First-principles data

With OFR2, we obtain for HgZn4S3Te2(11-20) in R3m (8.1 Å film) (remark: doubtful: it includes the strain energy of another functional's geometry) a specific surface energy of 0.24 J m⁻². Calculations on Zr2Ni3CuGa2(11-20) in P3m1 (10.2 Å film) with HSE06 hybrid DFT yield a calculated bandgap of 0.00 eV. With r2SCAN meta-GGA, we obtain for an Al atom occupying a Pt lattice site in YPt2Ge in P63/mmc (1 in 16) a cell parameter a of 4.375 Å, a lattice parameter c of 9.065 Å, an average bond length at the dopant site (11 nearest neighbors) of 2.867 Å and an atomic volume change ΔΩ/Ω0 of 0.905 %. Calculations on Sr2Ag2Zn in C2/m with BEEF-vdW yield a density of states within about 0.4 eV of the Fermi energy of 0.557 states/eV per atom. With r2SCAN meta-GGA, we obtain for a Sn atom occupying an As lattice site (site 1 of 5) in In4Al3P2As5 in Cm (1 in 15) a ΔE_sub of 2.23 eV. Calculations on a neutral C interstitial in Fe7B3 in P63mc (40-atom cell) with r2SCAN meta-GGA yield a maximum host-atom displacement of 0.072 Å. Calculations on a N atom occupying a C lattice site (site 1 of 3) in CrZrTaC3 in Imm2 (1 in 15) with HSE06 hybrid DFT yield a density of states within about 0.4 eV of the Fermi energy of 0.099 states/eV per atom, a near-EF spin polarization of -25.58 %, a total magnetic moment per cell of 13.72 μ_B and a maximum spin magnetic moment on a single atom of 2.610 μ_B. With DFT-LDA, we obtain for In8P3Sb5 in Cm a calculated energy separation between the highest filled and lowest empty states of 0.000 eV.